Simulation summary

According to RPBE molecular dynamics, one impact of a neutral 14 eV Ar atom on (0001) face of graphite (60° off-normal incidence, aimed along a line 1.79 Å from one top-layer C atom and 1.37 Å from another, substrate temperature 0 K) (remark: not checked against measurements; the slab relaxed to another structure in this functional; one trajectory, not a mean) has a reflected Ar kinetic energy of 9.64 eV and a fraction of incident energy retained by the reflected Ar of 68.8 %.